At the PBEsol level, a neutral arsenic monovacancy (next to 1 As, 2 Au and 1 Ni) in NiAu3As8 (R-3) (periodic cell with 24 atoms) shows a mean density of states in a window of roughly ±0.4 eV centred on E_F of 0.421 states/eV per atom.

At the HSE06 level, Ta3Nb5C4 (P3m1) shows a mean density of states in a window of roughly ±0.4 eV centred on E_F of 0.235 states/eV per atom.

At the HSE12s level, a neutral iridium monovacancy (site 1 of 2) in Ti3Nb3Ir2 (Pmm2) (periodic cell with 32 atoms) shows a mean density of states in a window of roughly ±0.4 eV centred on E_F of 0.670 states/eV per atom.

At the SOGGA11 level, Ba2PdAu3Ga4 (P-4m2) shows a mean density of states in a window of roughly ±0.4 eV centred on E_F of 0.527 states/eV per atom.

At the HSE12s level, neutral nitrogen in an interstitial position in Mg3Y3PdCuGa (P3) (periodic cell with 27 atoms) shows a mean density of states in a window of roughly ±0.4 eV centred on E_F of 0.569 states/eV per atom.

According to HSE06, B substituting for Si (site 1 of 4) in WMoSi4C6 (P3m1) (1 in 16) has a mean density of states in a window of roughly ±0.4 eV centred on E_F of 0.208 states/eV per atom.

According to SCAN, Pt5AlSi (P4/mmm) has a mean density of states in a window of roughly ±0.4 eV centred on E_F of 0.394 states/eV per atom.

At the PBEsol level, Ti12Zn3Sn (Im-3m) shows a mean density of states in a window of roughly ±0.4 eV centred on E_F of 1.150 states/eV per atom and a Ti3Sn–Ti3Zn mixing energy (Pm-3m endmembers as reference) of -6.163 meV/atom.